With r2SCAN on r2SCAN+rVV10 geometries, we obtain for an O atom (in C9H17HfN2O3; bonded to H and O; donating an H bond to O) of the adsorbed product of the step O-Hf(C5H5)(NMe2)2* + O3 → O-Hf(C5H5)(NMe2)(NMeCH2-OOOH)* (earlier: HfCp(NMe2)3 binds at O-H and loses NMe2 as HNMe2) on α-cristobalite SiO2(101) with 4.9 single silanols per nm² (coverage 0.61 per nm²) (remark: the product may have lower forms) a ground-state q_Bader(O) of -0.64 e.
With r2SCAN on r2SCAN+rVV10 geometries, we obtain for an O atom (in CO; bonded to C) of reacted W(CO)6 (split into C5O5W (on Si) and CO (on Si)) on bare Si(100), with buckled dimers (p(2×2)) (coverage 0.85 per nm²) (remark: other products may be lower) a ground-state q_Bader(O) of -1.06 e.